DFT results

1. C8H14N2O9Sr (space group C2/c): r²SCAN+rVV10 shifted to the HSE06 gap long-wavelength index of refraction 1.61, optical dielectric constant 2.60, real part of the complex refractive index at 589 nm 1.63, static electronic birefringence 0.097, 589 nm birefringence 0.103, Abbe number 52
2. PbZnTi2O6 (space group C2/c): HSE06 hybrid DFT computed lowest direct bandgap 4.09 eV, computed band gap with SOC 3.83 eV, computed smallest direct gap including spin–orbit coupling (SOC) 3.93 eV
3. Na3CmF8 (space group I4/mmm): r2SCAN meta-GGA L* 32, CIELAB red-green coordinate a* 2, CIE b* -4, chroma C* 5
4. Sr6CdHf(BO3)6 (space group R-3): r2SCAN meta-GGA computed smallest direct gap including spin–orbit coupling (SOC) 4.97 eV
5. RbLiScF5 (space group C2/c): r2SCAN meta-GGA size of the Li NMR quadrupolar coupling CQ 0.019 MHz, highest zero-field quadrupole resonance frequency of the Li nuclei 0.011 MHz, main component Vzz of the EFG tensor at Sc 2.11 ×10²¹ V/m², quadrupole asymmetry parameter for scandium 0.86, size of the Sc NMR quadrupolar coupling CQ 11.2 MHz, highest zero-field quadrupole resonance frequency of the Sc nuclei 2.21 MHz
6. CdTh2N2Se2 (space group P42/nmc): HSE06 hybrid DFT computed lowest direct bandgap 2.41 eV, computed band gap with SOC 2.25 eV, computed smallest direct gap including spin–orbit coupling (SOC) 2.25 eV
7. MnCoSb (space group Fm-3m): r2SCAN meta-GGA Mn–Co nearest-neighbor distance 2.47 angstrom, Co–Sb nearest-neighbor distance 2.57 angstrom, Mn–Sb nearest-neighbor distance 2.82 angstrom
8. PrRh2Ge2 (space group I4/mmm): r2SCAN meta-GGA ρλ along the worst axis 20.3 ×10⁻¹⁶ Ω m²
9. YTiIrO6 (space group C2/c): HSE06 hybrid DFT magnitude of the largest Ir magnetic moment within atomic spheres 0.88 μB, magnitude of the largest O magnetic moment within atomic spheres 0.20 μB
10. Mn2NiPtN (space group P4/mmm): r2SCAN meta-GGA number of electrons in occupied 3d states per Mn atom 5.4, barycentre of the filled part of the Mn 3d band referenced to the Fermi energy -3.23 eV, number of electrons in occupied 3d states per Ni atom 8.7, barycentre of the filled part of the Ni 3d band referenced to the Fermi energy -1.96 eV, number of electrons in occupied 5d states per Pt atom 9.2, barycentre of the filled part of the Pt 5d band referenced to the Fermi energy -3.30 eV
11. Ta2Mn3Ir (space group R-3m): r2SCAN meta-GGA cell volume per atom 15 Å³ per atom
12. CsNa2CeI6 (space group R3): r²SCAN+U average Cs Bader charge 0.85 e, average Na Bader charge 0.88 e, average Ce Bader charge 1.89 e, average I Bader charge -0.75 e
13. Cs3K(TeO3)2 (space group P-3m1): r²SCAN+rVV10 number of electrons in occupied 5p states per Te atom 2.1, band center ε_5p − E_VBM of occupied Te states -3.39 eV, number of electrons in occupied 2p states per O atom 5.1, band center ε_2p − E_VBM of occupied O states -1.46 eV
14. TiPd14Ag (space group P4/mmm): r2SCAN meta-GGA Ti–Pd nearest-neighbor distance 2.72 angstrom, Pd–Pd nearest-neighbor distance 2.73 angstrom, Pd–Ag nearest-neighbor distance 2.77 angstrom
15. Hf2ZrPd4Sb4 (space group Pm): r2SCAN meta-GGA Drude plasma frequency 1.17 eV, rms Fermi velocity ⟨v_F²⟩^(1/2) 2.72 ×10⁵ m/s, electrical resistivity times electron MFP 107 ×10⁻¹⁶ Ω m², lowest free-carrier plasma energy 0.63 eV, plasma frequency along the direction where it is highest 1.60 eV, resistivity–mean free path product along the best axis 62.3 ×10⁻¹⁶ Ω m²
16. BiPd2Te3 (space group P-3m1): r²SCAN+rVV10 ΔHf -0.3 eV/atom
17. ScWSi (space group Pnma): r2SCAN meta-GGA elastic constant C11 279 GPa, elastic constant C12 123 GPa, elastic constant C13 89.1 GPa, elastic constant C22 219 GPa, elastic constant C23 105 GPa, elastic constant C33 337 GPa
18. La3IrPd2Sn3 (space group P-62m): r2SCAN meta-GGA average La Bader charge 1.46 e, average Ir Bader charge -1.45 e, average Pd Bader charge -1.21 e, average Sn Bader charge -0.17 e
19. FeSn2F6 (space group P21/c): r²SCAN+U ΔHf -2.4 eV/atom
20. MnVBr4 (space group P2/m): HSE06 hybrid DFT magnitude of the largest Mn magnetic moment within atomic spheres 4.55 μB, magnitude of the largest V magnetic moment within atomic spheres 2.59 μB
21. L10 Ni2FeGa (space group I4/mmm): r2SCAN meta-GGA mass per unit volume 8.65 g/cc
22. Rb2MnFeCl6 (space group Immm): HSE06 hybrid DFT magnitude of the largest Mn magnetic moment within atomic spheres 4.44 μB, magnitude of the largest Fe magnetic moment within atomic spheres 3.58 μB
23. YAlCO (space group R-3m): r2SCAN meta-GGA electron DOS mass mde 1.5 m₀, effective density of states in the conduction band at 300 K 4.8e+19 cm^-3, splitting between the lowest and second-lowest conduction bands 1.68 eV, mh* 0.62 m₀, m*_DOS,h 1.8 m₀, NV (300 K) 6.1e+19 cm^-3
24. K2NaScO3 (space group Cmme): r2SCAN meta-GGA electron DOS mass mde 0.48 m₀, effective density of states in the conduction band at 300 K 8.4e+18 cm^-3, splitting between the lowest and second-lowest conduction bands 1.57 eV, mh* 8.6 m₀, m*_DOS,h 13 m₀, NV (300 K) 1.1e+21 cm^-3